Computed values

compound & symmetry & case & theory & magnetization M [Bohr magnetons per atom] \\
\hline
orthorhombic GdTiO$_3$ & Pnma & (100) slab, 5.6-Å-thick slab & PBEsol+U+SOC & 1.6 \\
ReMo4S9Te & Cm, #8 & - & r²SCAN & 0.0 \\